Relaxed structures from a DFT study of H2 adsorbed on Al/Sc-terminated Al3Sc(111) precovered with 4.3 N(CH3)2 per nm²

They can include metastable forms and reference structures, such as a clean host or a free molecule. Learned potentials proposed many of the starting structures, and made any amorphous part.

A slab (Al48C10H32N5Sc16), relaxed in rev-vdW-DF2 with the first 32 atoms held:
111
Lattice="11.5808 0 0 -5.7904 10.0292 0 0 0 25" pbc="T T F"
Sc 0 0 6
Al 2.895 0 6
Sc 5.79 0 6
Al 8.686 0 6
Al -1.448 2.507 6
Al 1.448 2.507 6
Al 4.343 2.507 6
Al 7.238 2.507 6
Sc -2.895 5.015 6
Al 0 5.015 6
Sc 2.895 5.015 6
Al 5.79 5.015 6
Al -4.343 7.522 6
Al -1.448 7.522 6
Al 1.448 7.522 6
Al 4.343 7.522 6
Al 1.448 0.836 8.364
Al 4.343 0.836 8.364
Al 7.238 0.836 8.364
Al 10.133 0.836 8.364
Sc 0 3.343 8.364
Al 2.895 3.343 8.364
Sc 5.79 3.343 8.364
Al 8.686 3.343 8.364
Al -1.448 5.85 8.364
Al 1.448 5.85 8.364
Al 4.343 5.85 8.364
Al 7.238 5.85 8.364
Sc -2.895 8.358 8.364
Al 0 8.358 8.364
Sc 2.895 8.358 8.364
Al 5.79 8.358 8.364
Al 0.037 1.733 10.739
Sc 8.749 1.73 10.683
Al 4.322 4.191 10.736
Al 7.283 4.197 10.747
Sc 0.075 6.74 10.699
Al -4.342 9.189 10.681
Al -1.395 9.206 10.73
Al 4.348 9.206 10.729
Sc 2.908 1.664 10.768
Al 5.785 1.677 10.809
Al -1.413 4.216 10.842
Al 1.492 4.212 10.781
Al -2.893 6.686 10.816
Al 2.945 6.71 10.787
Sc 5.81 6.691 10.783
Al 1.488 9.233 10.852
Al 7.178 2.498 12.925
Al -1.49 7.512 12.93
Sc 0.022 0.019 13.039
Al 8.785 0.082 12.995
Al 5.728 4.822 12.968
Al 0.049 5.047 12.989
Al -2.984 9.819 12.958
Al 1.394 2.537 13.127
Al 4.323 7.634 13.139
Al 1.584 7.635 13.331
Al -1.329 2.537 13.407
Al 4.261 2.466 13.352
Al 7.131 7.527 13.431
Sc 2.903 5.036 13.468
Sc 8.656 5.003 13.484
Sc -0.03 10.025 13.456
N 4.743 1.46 15.003
N 9.509 3.46 15.02
N 7.722 6.487 15.03
N 0.9 8.501 14.986
H 3.058 0.147 15.238
H -0.102 0.399 15.154
H 5.957 9.679 15.152
H 8.032 1.962 15.285
H 5.997 5.245 15.323
H -0.535 6.965 15.275
H 2.487 9.899 15.316
H 6.201 2.953 15.393
H -0.42 4.768 15.398
H -2.379 7.967 15.381
N 2.842 5.055 15.547
C 3.739 0.775 15.836
H 1.663 3.317 15.809
H 4.002 6.802 15.846
C 5.482 2.329 15.936
C 8.748 2.545 15.878
C -1.124 4.114 15.934
C 6.734 5.831 15.897
C -3.095 7.355 15.939
C 0.16 7.581 15.862
C 1.821 9.227 15.878
H 3.109 1.491 16.393
H 9.424 1.833 16.396
C 2.16 4.101 16.398
C 3.508 6.003 16.419
H 0.847 6.897 16.392
H 4.793 3.006 16.476
H -0.526 3.364 16.487
H 6.176 6.577 16.491
H -3.774 8.04 16.49
H 2.468 8.54 16.451
H 4.236 0.118 16.576
H 7.232 5.146 16.611
H -0.421 8.136 16.622
H 1.251 9.838 16.604
H 6.029 1.734 16.691
H 8.187 3.095 16.656
H -1.664 4.724 16.683
H -2.542 6.763 16.691
H 1.395 4.598 17.035
H 2.864 3.609 17.104
H 4.271 5.504 17.053
H 2.793 6.476 17.127

A slab (Al48C10H32N5Sc16), relaxed in rev-vdW-DF2 with the first 32 atoms held:
111
Lattice="11.5808 0 0 -5.7904 10.0292 0 0 0 25" pbc="T T F"
Sc 0 0 6
Al 2.895 0 6
Sc 5.79 0 6
Al 8.686 0 6
Al -1.448 2.507 6
Al 1.448 2.507 6
Al 4.343 2.507 6
Al 7.238 2.507 6
Sc -2.895 5.015 6
Al 0 5.015 6
Sc 2.895 5.015 6
Al 5.79 5.015 6
Al -4.343 7.522 6
Al -1.448 7.522 6
Al 1.448 7.522 6
Al 4.343 7.522 6
Al 1.448 0.836 8.364
Al 4.343 0.836 8.364
Al 7.238 0.836 8.364
Al 10.133 0.836 8.364
Sc 0 3.343 8.364
Al 2.895 3.343 8.364
Sc 5.79 3.343 8.364
Al 8.686 3.343 8.364
Al -1.448 5.85 8.364
Al 1.448 5.85 8.364
Al 4.343 5.85 8.364
Al 7.238 5.85 8.364
Sc -2.895 8.358 8.364
Al 0 8.358 8.364
Sc 2.895 8.358 8.364
Al 5.79 8.358 8.364
Sc 2.932 1.709 10.712
Sc 8.718 1.71 10.707
Al -1.411 4.192 10.721
Al 7.207 4.167 10.725
Al -2.905 6.702 10.678
Al 2.886 6.669 10.723
Al -4.404 9.245 10.713
Al 1.383 9.242 10.729
Al 1.456 4.195 10.768
Al 4.341 4.221 10.76
Sc -0.024 6.706 10.767
Sc 5.777 6.708 10.753
Al -0.016 1.678 10.854
Al 5.786 1.683 10.874
Al -1.491 9.185 10.859
Al 4.304 9.184 10.863
Al 1.442 2.546 12.985
Sc -2.894 5.035 13.005
Al -4.187 7.527 12.973
Al 1.594 7.56 12.956
Al -3.153 10.002 12.962
Al 2.661 10.018 12.956
Al 7.281 2.596 13.061
Al -0.072 4.965 13.118
Al 5.802 4.973 13.092
Al 4.428 2.587 13.268
Al 4.364 7.48 13.3
Al -1.452 2.637 13.351
Sc 2.911 5.018 13.439
Al -1.464 7.426 13.365
Sc 11.332 0.046 13.53
Sc -0.232 10.011 13.507
N 4.57 1.522 14.932
N 10.515 1.667 15.045
N -0.875 8.35 15.023
N 4.887 8.382 14.983
H 8.534 4.644 15.106
H -2.926 5.43 15.112
H 1.047 7.424 15.246
H 6.916 7.705 15.207
H 2.519 1.094 15.291
H 6.56 0.807 15.352
H 8.515 1.03 15.363
H 0.856 2.542 15.362
H 2.869 8.901 15.434
N 3.188 4.929 15.506
H -2.846 9.029 15.453
C 5.785 1.521 15.745
C 3.367 1.602 15.779
H 6.306 2.496 15.788
H 5.287 4.829 15.76
H 1.089 5.008 15.769
C 0.17 7.725 15.843
C 6.042 7.994 15.811
C 9.318 1.561 15.891
C -0.05 2.269 15.921
H 3.066 2.645 15.949
C 3.746 8.447 15.916
C -2.004 8.531 15.949
H 8.94 2.565 16.177
H 3.46 7.437 16.256
H -2.359 7.554 16.337
H -0.43 3.193 16.401
C 4.359 4.826 16.353
C 2.016 4.984 16.363
H -0.21 6.817 16.351
H 5.809 7.132 16.462
H 6.352 8.833 16.467
H 0.524 8.423 16.629
H 0.239 1.565 16.728
H 9.537 1.018 16.826
H 3.53 1.115 16.753
H 5.571 1.184 16.772
H 4.008 9.046 16.805
H -1.698 9.135 16.822
H 4.346 3.898 16.966
H 1.958 4.105 17.044
H 2.025 5.881 17.02
H 4.41 5.662 17.083

A slab (Al48C10H32N5Sc16), relaxed in rev-vdW-DF2 with the first 32 atoms held:
111
Lattice="11.5808 0 0 -5.7904 10.0292 0 0 0 25" pbc="T T F"
Sc 0 0 6
Al 2.895 0 6
Sc 5.79 0 6
Al 8.686 0 6
Al -1.448 2.507 6
Al 1.448 2.507 6
Al 4.343 2.507 6
Al 7.238 2.507 6
Sc -2.895 5.015 6
Al 0 5.015 6
Sc 2.895 5.015 6
Al 5.79 5.015 6
Al -4.343 7.522 6
Al -1.448 7.522 6
Al 1.448 7.522 6
Al 4.343 7.522 6
Al 1.448 0.836 8.364
Al 4.343 0.836 8.364
Al 7.238 0.836 8.364
Al 10.133 0.836 8.364
Sc 0 3.343 8.364
Al 2.895 3.343 8.364
Sc 5.79 3.343 8.364
Al 8.686 3.343 8.364
Al -1.448 5.85 8.364
Al 1.448 5.85 8.364
Al 4.343 5.85 8.364
Al 7.238 5.85 8.364
Sc -2.895 8.358 8.364
Al 0 8.358 8.364
Sc 2.895 8.358 8.364
Al 5.79 8.358 8.364
Al 0.036 1.735 10.73
Sc 8.748 1.726 10.687
Al 4.319 4.187 10.738
Sc 0.074 6.737 10.7
Al -4.338 9.182 10.676
Al -1.397 9.203 10.733
Al 4.343 9.201 10.729
Sc 2.906 1.661 10.774
Al 5.783 1.675 10.812
Al -1.414 4.213 10.84
Al 1.492 4.208 10.783
Al 7.28 4.193 10.751
Al -2.895 6.681 10.81
Al 2.944 6.707 10.786
Sc 5.806 6.687 10.787
Al 1.486 9.231 10.855
Al 7.176 2.492 12.928
Al -1.501 7.506 12.925
Sc 0.021 0.016 12.994
Al 8.791 0.077 13.006
Al 5.725 4.811 12.971
Al 0.048 5.043 12.983
Al -2.998 9.818 12.97
Al 1.39 2.521 13.143
Al 4.325 7.638 13.155
Al 1.584 7.632 13.322
Al -1.329 2.534 13.411
Al 4.256 2.459 13.363
Al 7.129 7.524 13.438
Sc 2.902 5.032 13.474
Sc 8.654 4.998 13.491
Sc -0.036 10.018 13.457
N 4.75 1.449 15.01
N 9.527 3.469 15.023
N 7.713 6.474 15.032
N 0.862 8.479 14.974
H 3.087 0.108 15.249
H 8.074 0.006 15.31
H 8.002 2.025 15.293
H 5.963 5.267 15.322
H -0.513 6.889 15.261
H 6.18 2.969 15.4
H -0.348 4.71 15.389
H -2.356 7.923 15.383
N 2.849 5.056 15.554
C 3.765 0.739 15.845
H 1.714 3.288 15.817
C 0.165 7.524 15.847
C 5.487 2.318 15.945
C 8.742 2.578 15.884
C -1.076 4.087 15.931
C 6.709 5.84 15.897
H 3.978 6.823 15.855
C -3.087 7.328 15.941
C 1.754 9.244 15.861
H 2.526 8.61 16.332
H 3.128 1.439 16.417
H 9.396 1.841 16.395
C 2.193 4.083 16.406
C 3.493 6.017 16.426
H 0.881 6.86 16.364
H 4.793 2.967 16.511
H -0.506 3.314 16.481
H 6.164 6.6 16.485
H -3.752 8.03 16.488
H 4.28 0.083 16.573
H 7.192 5.149 16.616
H -0.429 8.051 16.616
H 6.063 1.722 16.678
H 8.205 3.146 16.667
H -1.587 4.722 16.68
H -2.549 6.724 16.694
H 1.168 9.724 16.668
H 1.419 4.56 17.046
H 2.912 3.607 17.108
H 4.261 5.532 17.067
H 2.767 6.481 17.129
H -0.433 9.177 19.25
H -0.926 9.74 19.312

A slab (Al48C10H32N5Sc16), relaxed in rev-vdW-DF2 with the first 32 atoms held:
111
Lattice="11.5808 0 0 -5.7904 10.0292 0 0 0 25" pbc="T T F"
Sc 0 0 6
Al 2.895 0 6
Sc 5.79 0 6
Al 8.686 0 6
Al -1.448 2.507 6
Al 1.448 2.507 6
Al 4.343 2.507 6
Al 7.238 2.507 6
Sc -2.895 5.015 6
Al 0 5.015 6
Sc 2.895 5.015 6
Al 5.79 5.015 6
Al -4.343 7.522 6
Al -1.448 7.522 6
Al 1.448 7.522 6
Al 4.343 7.522 6
Al 1.448 0.836 8.364
Al 4.343 0.836 8.364
Al 7.238 0.836 8.364
Al 10.133 0.836 8.364
Sc 0 3.343 8.364
Al 2.895 3.343 8.364
Sc 5.79 3.343 8.364
Al 8.686 3.343 8.364
Al -1.448 5.85 8.364
Al 1.448 5.85 8.364
Al 4.343 5.85 8.364
Al 7.238 5.85 8.364
Sc -2.895 8.358 8.364
Al 0 8.358 8.364
Sc 2.895 8.358 8.364
Al 5.79 8.358 8.364
Sc 8.708 1.728 10.705
Al 1.46 4.193 10.74
Al 7.211 4.18 10.735
Al -2.886 6.656 10.71
Sc 0.013 6.731 10.724
Al 2.905 6.662 10.716
Al -4.367 9.198 10.713
Al -0.009 1.655 10.751
Sc 2.892 1.687 10.767
Al 5.746 1.654 10.779
Al -1.402 4.169 10.774
Al 4.352 4.197 10.775
Sc 5.779 6.712 10.794
Al -1.489 9.172 10.843
Al 1.415 9.267 10.762
Al 4.283 9.187 10.852
Al 7.114 2.472 12.922
Al 1.642 7.578 12.95
Al 1.339 2.542 13.022
Al 0.042 4.989 12.96
Al -4.134 7.434 13.03
Al -3.076 9.925 12.995
Al 8.576 0.068 13.066
Al 5.843 4.942 13.117
Sc 8.726 4.86 13.184
Al 4.41 2.549 13.299
Al -1.403 7.356 13.326
Sc 5.732 9.942 13.278
Al -1.381 2.459 13.403
Sc 2.946 4.991 13.393
Al 4.348 7.47 13.375
Sc -0.217 9.962 13.472
N 4.421 1.424 14.925
N 9.44 3.518 14.944
N -0.839 8.261 15.005
N 4.936 8.394 14.991
H 0.026 0.881 15.235
H 2.359 1.876 15.181
H 8.003 1.984 15.195
H 1.15 7.482 15.237
H 0.683 0.447 15.258
H 6.451 0.783 15.319
H 6.76 7.293 15.27
N 3.385 4.867 15.418
H -0.652 4.977 15.359
H -2.856 8.795 15.427
H 3.015 9.233 15.402
H 1.29 5.013 15.538
C 5.571 1.272 15.813
C 3.235 1.589 15.78
C 8.579 2.695 15.801
H 5.468 4.816 15.777
C 0.262 7.748 15.833
C 6.026 7.89 15.839
C -1.25 4.219 15.88
C -1.984 8.352 15.927
C 3.904 8.857 15.932
H 5.962 2.238 16.172
C 2.166 4.937 16.2
H 2.989 0.673 16.337
C 4.509 4.819 16.321
H -2.278 7.349 16.3
H -5.008 8.721 16.328
H 7.874 3.324 16.378
H -0.559 3.521 16.4
H -0.042 6.846 16.397
H 9.178 2.103 16.524
H 3.4 2.396 16.51
H 5.64 7.242 16.644
H 3.582 8.035 16.603
H 0.58 8.505 16.578
H 4.289 9.679 16.567
H 5.311 0.651 16.685
H -1.847 4.74 16.654
H 2.015 4.038 16.839
H -1.73 8.962 16.813
H 2.158 5.819 16.877
H 4.484 3.921 16.977
H 4.504 5.685 17.014

A slab (Al48C10H32N5Sc16), relaxed in rev-vdW-DF2 with the first 32 atoms held:
111
Lattice="11.5808 0 0 -5.7904 10.0292 0 0 0 25" pbc="T T F"
Sc 0 0 6
Al 2.895 0 6
Sc 5.79 0 6
Al 8.686 0 6
Al -1.448 2.507 6
Al 1.448 2.507 6
Al 4.343 2.507 6
Al 7.238 2.507 6
Sc -2.895 5.015 6
Al 0 5.015 6
Sc 2.895 5.015 6
Al 5.79 5.015 6
Al -4.343 7.522 6
Al -1.448 7.522 6
Al 1.448 7.522 6
Al 4.343 7.522 6
Al 1.448 0.836 8.364
Al 4.343 0.836 8.364
Al 7.238 0.836 8.364
Al 10.133 0.836 8.364
Sc 0 3.343 8.364
Al 2.895 3.343 8.364
Sc 5.79 3.343 8.364
Al 8.686 3.343 8.364
Al -1.448 5.85 8.364
Al 1.448 5.85 8.364
Al 4.343 5.85 8.364
Al 7.238 5.85 8.364
Sc -2.895 8.358 8.364
Al 0 8.358 8.364
Sc 2.895 8.358 8.364
Al 5.79 8.358 8.364
Sc 2.957 1.726 10.687
Al 5.826 1.735 10.73
Al -1.472 4.187 10.739
Sc 5.863 6.737 10.701
Al -1.448 9.201 10.729
Al 1.452 9.182 10.677
Al 4.392 9.203 10.734
Al -0.007 1.675 10.812
Sc 8.697 1.661 10.775
Al 1.489 4.193 10.752
Al 4.376 4.213 10.841
Al 7.281 4.208 10.784
Al -2.847 6.707 10.787
Sc 0.016 6.687 10.786
Al 2.895 6.68 10.81
Al -4.305 9.231 10.856
Al 1.383 2.493 12.93
Al 4.287 7.506 12.927
Sc 5.81 0.015 12.994
Al 2.999 0.077 13.007
Al -0.069 4.814 12.972
Al 5.835 5.042 12.986
Al 2.792 9.818 12.972
Al 7.18 2.52 13.144
Al -1.466 7.637 13.157
Al -4.208 7.632 13.326
Al 4.462 2.535 13.415
Al 10.046 2.459 13.364
Al 1.337 7.524 13.44
Sc -2.891 5.031 13.476
Sc 2.86 4.998 13.494
Sc 5.754 10.019 13.458
N 10.536 1.453 15.013
N 3.727 3.461 15.026
N 1.918 6.475 15.034
N 6.659 8.479 14.979
H 8.873 0.113 15.255
H 2.222 1.996 15.294
H 0.174 5.258 15.324
H 5.259 6.911 15.262
H -3.449 9.991 15.32
H 0.395 2.964 15.399
H 5.408 4.733 15.395
H 3.419 7.933 15.388
N 8.632 5.053 15.556
C 9.551 0.746 15.85
H 7.484 3.291 15.813
C 5.948 7.533 15.85
C -0.305 2.322 15.945
C 2.953 2.56 15.886
C 4.691 4.097 15.935
C 0.918 5.834 15.899
H -1.814 6.816 15.865
C 2.69 7.335 15.946
C -4.02 9.228 15.871
H 8.915 1.447 16.42
H 3.616 1.833 16.399
C 7.97 4.082 16.405
C -2.302 6.009 16.432
H 6.654 6.855 16.363
H -3.282 8.573 16.366
H -0.996 2.98 16.504
H 5.274 3.335 16.487
H 0.369 6.589 16.491
H 2.02 8.033 16.49
H 10.066 0.091 16.579
H 1.404 5.142 16.615
H 5.364 8.067 16.622
H 0.263 1.726 16.683
H 2.406 3.12 16.667
H 4.168 4.722 16.684
H 3.231 6.735 16.701
H -4.603 9.74 16.659
H 7.198 4.562 17.046
H 8.684 3.599 17.106
H -1.537 5.52 17.073
H -3.028 6.473 17.135
H -0.932 8.81 18.411
H -1.426 8.352 18.743

A slab (Al48C10H32N5Sc16), relaxed in rev-vdW-DF2 with the first 32 atoms held:
111
Lattice="11.5808 0 0 -5.7904 10.0292 0 0 0 25" pbc="T T F"
Sc 0 0 6
Al 2.895 0 6
Sc 5.79 0 6
Al 8.686 0 6
Al -1.448 2.507 6
Al 1.448 2.507 6
Al 4.343 2.507 6
Al 7.238 2.507 6
Sc -2.895 5.015 6
Al 0 5.015 6
Sc 2.895 5.015 6
Al 5.79 5.015 6
Al -4.343 7.522 6
Al -1.448 7.522 6
Al 1.448 7.522 6
Al 4.343 7.522 6
Al 1.448 0.836 8.364
Al 4.343 0.836 8.364
Al 7.238 0.836 8.364
Al 10.133 0.836 8.364
Sc 0 3.343 8.364
Al 2.895 3.343 8.364
Sc 5.79 3.343 8.364
Al 8.686 3.343 8.364
Al -1.448 5.85 8.364
Al 1.448 5.85 8.364
Al 4.343 5.85 8.364
Al 7.238 5.85 8.364
Sc -2.895 8.358 8.364
Al 0 8.358 8.364
Sc 2.895 8.358 8.364
Al 5.79 8.358 8.364
Al 0.037 1.735 10.73
Sc 8.749 1.726 10.686
Al 4.32 4.188 10.738
Al 7.28 4.194 10.749
Sc 0.069 6.734 10.701
Al -4.338 9.183 10.677
Al -1.397 9.204 10.733
Al 4.343 9.201 10.728
Sc 2.907 1.662 10.775
Al 5.783 1.674 10.81
Al -1.413 4.211 10.839
Al 1.491 4.208 10.782
Al -2.895 6.683 10.809
Al 2.942 6.708 10.787
Sc 5.807 6.689 10.787
Al 1.486 9.229 10.856
Al 7.174 2.492 12.925
Al -1.5 7.512 12.927
Sc 0.02 0.017 12.994
Al 8.789 0.078 13.005
Al 5.726 4.813 12.97
Al 0.05 5.043 12.984
Al -2.997 9.821 12.972
Al 1.39 2.522 13.144
Al 4.325 7.64 13.154
Al 1.582 7.631 13.328
Al -1.33 2.537 13.408
Al 4.258 2.46 13.363
Al 7.13 7.526 13.439
Sc 2.902 5.032 13.47
Sc 8.657 5.002 13.479
Sc -0.035 10.019 13.46
N 4.753 1.453 15.01
N 9.521 3.47 15.016
N 7.72 6.477 15.03
N 0.871 8.483 14.983
H 3.09 0.113 15.254
H 8.01 2.012 15.284
H 5.976 5.262 15.319
H -0.52 6.906 15.273
H 2.33 10.008 15.317
H 6.187 2.97 15.395
H -0.371 4.731 15.393
H -2.356 7.933 15.385
N 2.847 5.046 15.552
C 3.768 0.746 15.848
H 1.703 3.283 15.814
C 5.49 2.325 15.941
C 8.741 2.573 15.878
C -1.089 4.091 15.928
C 6.719 5.837 15.895
H 3.988 6.804 15.856
C -3.085 7.334 15.941
C 0.168 7.534 15.857
C 1.773 9.237 15.869
H 3.134 1.447 16.419
H 9.399 1.843 16.393
C 2.186 4.076 16.403
C 3.5 6 16.426
H 0.879 6.862 16.37
H 2.523 8.588 16.355
H 4.796 2.98 16.5
H -0.507 3.32 16.468
H 6.171 6.594 16.484
H -3.753 8.031 16.487
H 4.284 0.092 16.578
H 7.204 5.147 16.613
H -0.418 8.065 16.63
H 6.061 1.733 16.68
H 8.194 3.137 16.656
H -1.607 4.709 16.687
H -2.545 6.732 16.695
H 1.191 9.74 16.665
H 1.413 4.556 17.043
H 2.902 3.596 17.106
H 4.267 5.508 17.062
H 2.779 6.467 17.133
H 1.075 1.567 18.496
H 0.866 0.916 18.807
